Simulation summary

We ran transition-state theory on HSE06-D3(BJ)//r2SCAN+rVV10 on the reaction O-H* + HfCp(OMe)3 → O-Hf(C5H5)(OMe)2* + MeOH (HfCp(OMe)3 = (cyclopentadienyl)trimethoxohafnium) at a full inhibitor layer of butanethiol (bound by BuSH + OH* → C4H9S* + H2O; 3.3 per nm²) on amorphous HfO2 with 6.7 OH per nm² (1.19 nm² cell, gas at 10 Pa) (remark: not checked against measurements; a surface atom is drawn up, over an unknown barrier; an unconfirmed saddle; one patch of a glass that a learned potential made; with estimated vibrations) and found that its log10 of the rate constant from the adsorbed state in s⁻¹ at 250 °C is -2.1.